DFT results

orthorhombic AlInCdO$_{4}$ in Imma, orthorhombic, -2.4% biaxial strain in the (001) plane; GGA-PBE; cell volume per atom: 12.3 A^3/atom